compound & space group & system & functional & median phonon MFP for thermal transport [nm] & median group speed of heat-conducting phonon modes [km s⁻¹] & median heat-carrier lifetime [ps] \\
\hline
monticellite (CaMgO$_4$Si) & - & for T = 600 K & r²SCAN & 11 & 4.0 & 2.6 \\
AsCuSSi & R3m & for T = 300 K & r²SCAN & 170 & 2.9 & 45 \\
InGeWO6 & P42nm & at 300 K & r2SCAN+U & 64 & 3.4 & 16 \\
GaRbS$_2$ & C2/c & for T = 300 K & r2SCAN+rVV10 & 32 & 2.0 & 13 \\
LaO$_3$Y & Ibca & for T = 600 K & r²SCAN & 36 & 2.9 & 11 \\
LaMoN$_3$ & R3c & for T = 300 K & r²SCAN & 20 & 3.0 & 6.9 \\
O$_{22}$Si$_4$Sr$_4$Ti$_5$ & C2/m & for T = 300 K & r²SCAN & 25 & 3.2 & 7.1 \\
Y3ONTe2 & Pnma & at 300 K & r²SCAN & 19 & 1.9 & 9.6 \\
CaCoO$_8$P$_2$Sr & P$\bar{1}$ & for T = 300 K & r2SCAN+U & 17 & 2.8 & 5.4 \\
MgO$_4$W & Pbcn & for T = 300 K & r²SCAN & 25 & 2.9 & 8.0 \\
Cu$_2$O$_5$Sr$_2$ & Pbam & for T = 300 K & r²SCAN & 13 & 3.0 & 3.8 \\
ClHYb & P4/nmm & for T = 300 K & r²SCAN & 21 & 1.9 & 11 \\
ClCuSeTe & P2$_1$/c & for T = 300 K & r2SCAN+rVV10 & 31 & 1.5 & 18 \\
As$_2$O$_7$SrZn & P2$_1$/c & for T = 300 K & r²SCAN & 24 & 2.4 & 7.4 \\
P$_2$PdRb$_2$ & Cmcm & for T = 300 K & r2SCAN+rVV10 & 9.1 & 1.6 & 5.6 \\
Ba$_2$In$_2$O$_5$ & Ima2 & for T = 300 K & r²SCAN & 45 & 2.4 & 16 \\
AgCuO$_4$Sc$_2$ & P$\bar{6}$m2 & for T = 600 K & r²SCAN & 18 & 3.9 & 4.3 \\
PdGaTeO6 & C2/c & at 600 K & r²SCAN & 23 & 3.2 & 6.6 \\
AcNaPo$_2$ & R$\bar{3}$m & for T = 300 K & r2SCAN+rVV10 & 18 & 1.1 & 16 \\
BaCuO$_7$Te$_2$ & Ama2 & for T = 600 K & r²SCAN & 16 & 2.6 & 5.4 \\
Co2Al5 & P63/mmc & at 600 K & r²SCAN & 13 & 4.1 & 3.4 \\
monazite-type SmPO$_{4}$ & - & at 600 kelvin & r²SCAN & 8.8 & 2.8 & 2.9 \\
graphite (C) & P63/mmc & at 300 K & r2SCAN+rVV10 & 440 & 8.7 & 10 \\
PdIn6Ga2O8 & Fm-3m & at 300 K & r²SCAN & 100 & 3.1 & 34 \\
MgO$_4$RhSc & Imma & for T = 300 K & r²SCAN & 170 & 3.5 & 43 \\
TaW$_7$ & Im$\bar{3}$m & for T = 600 K & r²SCAN & 70 & 2.4 & 29 \\
BO$_6$Sc$_3$ & Cmc2$_1$ & for T = 300 K & r²SCAN & 27 & 4.3 & 4.9 \\
Gd3CdAlS7 & P63 & at 600 K & r²SCAN & 16 & 2.1 & 6.3 \\
orthorhombic F$_3$Y & Pnma & for T = 600 K & r²SCAN & 4.8 & 3.2 & 1.5 \\
Bi$_2$O$_{16}$Te$_2$W$_3$ & C2/c & for T = 600 K & r²SCAN & 1.2 & 1.5 & 1.1 \\
SnO2 & Pbcn & at 300 K & r²SCAN & 110 & 3.2 & 29 \\
SiB3 & Imma & at 600 K & r²SCAN & 86 & 6.5 & 12 \\